Computed values

Compound  Space group  Functional  Electron-phonon coupling λ with 0.1 holes per atom in r2SCAN  Logarithmic mean energy of the phonons that couple with 0.1 holes per atom in r2SCAN [meV]  Superconducting temperature by anisotropic theory with 0.1 holes per atom in r2SCAN [K]  Superconducting temperature with 0.1 holes per atom in r2SCAN [K]
monoclinic Sn2TeS  P2_1/m, #11  r²SCAN  0.63  8.1  2.3  2.3
cubic In7AlSb8  F-43m, #216  r²SCAN  0.32  8.8  0.0  0.0
Ag2HgSnSe3S  Cm  r²SCAN  0.39  6.0  0.2  0.2
rhombohedral CdGaSbS  R3m, #160  r²SCAN  0.39  10.8  0.4  0.4
rhombohedral HgCdTe2  R3m, #160  r²SCAN  0.24  5.1  0.0  0.0
tetragonal Ag2CdSiTe4  I-42m, #121  r²SCAN  0.35  6.2  0.0  0.0
cubic In3AlAs4  P-43m, #215  r²SCAN  0.32  12.3  0.0  0.0
monoclinic Ag3SbSe2S2  C2, #5  r²SCAN  0.57  7.5  1.6  1.4
chalcopyrite magnesium silicon arsenide  I-42d, #122  r²SCAN  0.72  13.1  5.6  5.0
CuIn2PS2  I-4m2  r²SCAN  0.21  8.0  0.0  0.0
tetragonal Mg3Hg2Se5  I-4m2, #119  r²SCAN  0.32  5.4  0.0  0.0
Ag2ZnGeTe4  I-4  r²SCAN  0.37  7.1  0.2  0.2
monoclinic AgCuGeSe3  Cc, #9  r²SCAN  0.33  9.2  0.1  0.1
tetragonal Cu2InGaTe4  I-4, #82  r²SCAN  0.19  8.8  0.0  0.0
tetragonal AgIn3P2Te2  P-4m2, #115  r²SCAN  0.15  7.7  0.0  0.0
tetragonal MgHgSi2P4  I-4, #82  r²SCAN  0.58  17.2  4.1  3.5